DFT results

DD-PBE0 on HSE06 geometries predicts that the complex formed by a substitutional Ba impurity at the Hf site and a substitutional Sn impurity at the Hf site in m-hafnia (charge -1, spin 1/2, about C1 symmetry, nucleus: Ba with 8 O at 2.38 to 3.21 Å, part of the defect, 4.43 Å from the atom with the most spin) has a quadrupole coupling constant eQV_zz/h of ¹³⁷Ba of -118 MHz and a net spin within the atom's Voronoi cell of 0.020 electrons.